Computed values

orthorhombic Au1 N1 Ni3 (space group Pmmm)
functional: r²SCAN
average volume per atom: 11.2 Å³ per atom

tetragonal calcium zirconium trioxide (space group P4mm)
functional: r2SCAN + spin-orbit coupling
energy separation of the spin-split valence bands: 0.00 meV
SOC-induced conduction-band spin splitting: 0.00 meV

trigonal Co1 Ir1 O6 Pr1 (space group P312)
functional: r2SCAN+U
remark: 4f levels left out
energy above hull (E_hull): 20 meV per atom
ρ_calc: 7.12 g/cm3
formation enthalpy with spin-orbit coupling: -1.753 eV/atom

tetragonal Li1 Np3 O12 Rb4 (space group I4/mmm)
functional: r2SCAN+U
avg. Bader vol. (Rb): 22.7 Å3
avg. Bader vol. (Li): 4.3 Å3
avg. Bader vol. (Np): 13.7 Å3
avg. Bader vol. (O): 15.3 Å3

SrCuSbS3 (space group P21/m)
functional: HSE
calculated smallest valence-to-conduction band separation at the same k-point: 1.78 eV
calculated SOC-corrected band gap: 1.66 eV
calculated min. direct gap (incl. SOC): 1.69 eV

monoclinic Ag1 Bi2 Cl1 Se3 (space group P2₁/m)
functional: r2SCAN+rVV10
elastic constant C46: -2.1 GPa

Zr4CuAl2 (space group I4mm)
functional: r²SCAN
real part of the dielectric constant at a wavelength of 633 nm: -3.7
imaginary relative permittivity (2nk) at 633 nm: 17

rhombohedral Al2 Zn3 (space group R-3m)
functional: r²SCAN
shear modulus G: 35.7 GPa
E: 94.3 GPa
Poisson ratio: 0.32
ρ_calc: 5.50 g/cm3
bulk modulus −V(∂P/∂V): 84.4 GPa
universal anisotropy factor AU: 2.6

tetragonal Br5 Cs3 I2 Tl2 (space group I4/mmm)
functional: r2SCAN+rVV10
volume-specific absorption cross-section σ_abs/V of a small sphere in H₂O (400–700 nm): 8.3 μm²/μm³
volume-specific absorption cross-section σ_abs/V of a small sphere in H₂O (700–1350 nm): 6.4 μm²/μm³

TbErCF2 (space group P3m1)
functional: HSE
remark: 4f levels left out
calculated electronic band gap: 1.91 eV

Ca9As3N2 (space group P-3m1)
functional: r²SCAN
minimum calcium–nitrogen bond distance d_min: 2.31 Å
minimum calcium–arsenic bond distance d_min: 3.36 Å

hexagonal Mn12 P7 Zr2 (space group P-6)
functional: r²SCAN
average volume per atom: 13.1 Å³ per atom

hexagonal Ba1 O1 Se1 Zn1 (space group P6₃mc)
functional: r²SCAN
n(Se 4p) per atom summed over filled states: 5.3
VBM-referenced center of mass of the occupied Se 4p partial DOS: -1.63 eV

monoclinic Mg5 Sr2 Zn4 (space group C2/m)
functional: r²SCAN
average net Bader charge per Sr atom: 1.33 e
average net Bader charge per Mg atom: 1.05 e
average net Bader charge per Zn atom: -1.98 e

Pd5CuAl6 (space group Cmmm)
functional: r²SCAN
elastic constant C11: 267 GPa
elastic constant C12: 79.4 GPa
elastic constant C13: 148 GPa
elastic constant C22: 270 GPa
elastic constant C23: 146 GPa
elastic constant C33: 203 GPa

orthorhombic Pt1 Sc3 (space group Cmcm)
functional: r²SCAN
magnetic moment: 0.35 μ_B/atom

rhombohedral Hg1 Ni1 O2 (space group R-3m)
functional: r2SCAN+U
energy above hull (E_hull): 12 meV per atom
ρ_calc: 9.34 g/cm3
formation enthalpy with spin-orbit coupling: -0.857 eV/atom

monoclinic Al1 Se2 Te1 Y4 (space group P2/m)
functional: r2SCAN+rVV10
PDOS(EF) of yttrium 4d orbitals per eV per atom of Y: 0.57
PDOS(EF) of aluminum 3p orbitals per eV per atom of Al: 0.36
PDOS(EF) of tellurium 5s orbitals per eV per atom of Te: 0.005
PDOS(EF) of tellurium 5p orbitals per eV per atom of Te: 0.079
PDOS(EF) of selenium 4p orbitals per eV per atom of Se: 0.065

tetragonal Au1 Mo4 Ta5 (space group P4/mmm)
functional: r²SCAN
average volume per atom: 16.9 Å³ per atom

CsScTeSe (space group R3m)
functional: r2SCAN+rVV10
VBM-referenced center of mass of the occupied Te 5p partial DOS: -1.85 eV
n(Se 4p) per atom summed over filled states: 5.0
VBM-referenced center of mass of the occupied Se 4p partial DOS: -2.54 eV

tetragonal Nb1 Pd4 Ti5 (space group P4/mmm)
functional: r²SCAN
DOS at the Fermi level: 0.92 per eV per atom

monoclinic Ni1 Se3 Te1 (space group C2/m)
functional: r²SCAN
avg. Bader vol. (Ni): 12.7 Å3
avg. Bader vol. (Te): 27.7 Å3
avg. Bader vol. (Se): 26.6 Å3

orthorhombic Ga1 K2 Na1 O3 (space group Cmme)
functional: r²SCAN
ΔHf: -1.80 eV/atom

tetragonal Fe1 Pt1 V2 (space group P4/mmm)
functional: r²SCAN
minimum vanadium–iron bond distance d_min: 2.68 Å
minimum vanadium–platinum bond distance d_min: 2.68 Å

tetragonal Ir1 Ti5 Zn4 (space group P4/mmm)
functional: r²SCAN
Im ε_inter at ħω = 3 eV: 12
Im ε_inter at ħω = 5 eV: 6.3

orthorhombic Mo4 V1 W3 (space group Pmmm)
functional: r²SCAN
average net Bader charge per V atom: 0.78 e
average net Bader charge per W atom: -0.13 e
average net Bader charge per Mo atom: -0.10 e

K2BaUSe4 (space group P2/m)
functional: r2SCAN+rVV10
principal EFG component Vzz at the Ba site: -7.75 ×10²¹ V/m²
EFG asymmetry (Ba): 0.84
magnitude of CQ(Ba): 44.2 MHz
Ba NQR frequency ν_NQR (highest line): 24.6 MHz

monoclinic Au1 Cl1 F1 Rb3 (space group P2₁/m)
functional: r2SCAN+rVV10
n(Rb 4p) per atom summed over filled states: 6.0
VBM-referenced center of mass of the occupied Rb 4p partial DOS: -9.69 eV
n(Au 5d) per atom summed over filled states: 10
VBM-referenced center of mass of the occupied Au 5d partial DOS: -1.11 eV
n(Cl 3p) per atom summed over filled states: 5.8
VBM-referenced center of mass of the occupied Cl 3p partial DOS: -1.92 eV

tetragonal Co5 Sb5 Ta4 (space group I-4)
functional: r²SCAN
minimum tantalum–cobalt bond distance d_min: 2.45 Å
minimum cobalt–antimony bond distance d_min: 2.49 Å

monoclinic Ba1 Cd1 F8 Sn2 (space group P2/m)
functional: r2SCAN+rVV10
minimum cadmium–fluorine bond distance d_min: 2.10 Å
minimum tin–fluorine bond distance d_min: 2.13 Å
minimum barium–fluorine bond distance d_min: 2.58 Å

monoclinic I3 P1 Zn3 (space group Pm)
functional: r2SCAN+rVV10
minimum zinc–phosphorus bond distance d_min: 2.29 Å
minimum zinc–iodine bond distance d_min: 2.61 Å

trigonal As1 Sn2 Te1 (space group P-3m1)
functional: r2SCAN+rVV10
shear modulus G: 17.4 GPa
E: 47.3 GPa
Poisson ratio: 0.36
ρ_calc: 6.72 g/cm3
bulk modulus −V(∂P/∂V): 56.1 GPa
universal anisotropy factor AU: 0.32